{"formula": "rhombohedral Zn2SiO4", "sg": "R-3", "case": "Sc(Si) center", "xc": "the study of a defect (r2SCAN, along one configuration coordinate)", "full width at half maximum of the defect emission at 300 K [eV]": 0.64, "defect Huang-Rhys factor S": 17.1}
{"formula": "triclinic CdBiSb", "sg": "P1", "xc": "HSE06 with spin-orbit coupling", "spin–orbit lowering of the HSE06 gap E_g [eV]": 0.00}
{"formula": "hexagonal V4SiC3", "sg": "P6_3/mmc", "case": "v(Si) (q = 0) center, Si-rich chemical potentials", "xc": "r²SCAN", "formation energy E_f [eV]": 0.27}
{"formula": "GeSiS4", "sg": "I-4", "xc": "r2SCAN+rVV10", "theoretical minimum direct energy gap [eV]": 2.97}
{"formula": "TiSnO4", "sg": "Cmmm", "case": "Ni on Ti's site", "xc": "the study of a defect in HSE06 (with r2SCAN's lattice and size correction)", "acceptor transition level of the defect above the valence band maximum (HSE06) [eV]": 0.80}
{"formula": "RbScS2", "sg": "R-3m", "xc": "r²SCAN", "bulk modulus B_0 [GPa]": 52}
{"formula": "CdZn11Ti24O60", "sg": "Imm2", "xc": "HSE06", "theoretical energy band gap [eV]": 4.68}
{"formula": "tetragonal KCaAs", "sg": "P4/nmm", "xc": "r²SCAN", "shear modulus of elasticity [GPa]": 12, "modulus of elasticity in tension [GPa]": 30}